DFT results

LuRu₂ (Fd3̄m, no. 227)
functional: DFT (PBEsol)
bulk modulus K: 197 GPa

SSeZn₂ (P3m1, no. 156), +2.25% axial strain in the [0001] direction
functional: PBE0
calculated direct band gap: 3.171 eV

CrMo₃TaZr (R3m, no. 160)
functional: hybrid DFT (HSE06)
lowest zone-centre optic mode frequency (negative when imaginary): 135.7 cm-1

AlGaN₂ (Pmn2₁, no. 31)
functional: DFT (PBEsol)
lowest zone-centre optic mode frequency (negative when imaginary): 156.2 cm-1
average lattice thermal conductivity at room temperature: 128.4 W/m·K
isotropic average of the lattice thermal conductivity tensor at room temperature in the absence of isotopic disorder: 136.2 W/m·K